ZrPI, 2D form, biaxial strain ε∥ = +1% / r²SCAN / calculated lowest direct bandgap 2.206 eV
AgZn2InS4 (I-42m) / SevenNet-0 (machine-learned potential) / bulk modulus K 60 GPa
ordered Sn₀.₁₂₅Si₀.₈₇₅C (P3m1), biaxial ε∥ = +0.8%, (0001) plane / r²SCAN / calculated lowest direct bandgap 2.994 eV
Ti₂Y₂O₃S₃ (P-4m2), at 7.5 GPa / PBEsol / V/N 15 Å3/atom
ordered SnS₁.₂₅Se₀.₂₅Te₀.₅ (Cm), biaxial ε∥ = +1.5%, (010) plane / PBEsol / E_strain 1.998 meV/atom / mean in-plane stress σ∥ (positive = tensile) 0.847 GPa
ordered W₀.₅Mo₀.₅O₃ (P4mm), biaxial ε∥ = +2%, (001) plane / PBEsol / V/N 14 Å3/atom
2H-CaGe₂ / LDA / θD from elastic constants 338.1 K
AlB2-type NbB2 (P6/mmm) / r²SCAN / electronic density of states near the Fermi level (within about 0.2 eV) 0.329 states/eV per atom / average electron speed at the Fermi level 8.560 10⁵ m/s
ScRuBi₂O₆ (R3), at the lattice parameters of Bi₂RuFeO₆ / PBEsol / net spin moment 0.1 μB per atom
MoNbN₂ (P-6m2), at 5 GPa / WC / calculated E_gap 0.0 eV
Zr₃NbSe₈ (Pmm2), at the lattice parameters of NbMo₃Se₈ / r2SCAN+D3(BJ) / average nearest-neighbour interatomic distance 2.597 Å / average nearest-neighbor distance at the 6-coordinate Zr site 2.620 Å
AlScGa₄In₂Se₁₂ (P1), biaxial ε∥ = -0.75%, (010) plane / PBE / calculated lowest direct bandgap 0.909 eV
ordered Sr₀.₇₅Ca₀.₂₅MnO₃ (C2) / PBE+U / net spin moment 0.6 μB per atom
Nb₂EuRb₂O₇ (I4/mmm) / PBE+U / net spin moment 0.0 μB per atom
FeBiLaScO₆ (R3), biaxial ε∥ = +0.8%, (0001) plane / PBEsol / net spin moment 0.5 μB per atom
As2Se3, sheet / PBEsol / valence band maximum below the vacuum level 5.2 eV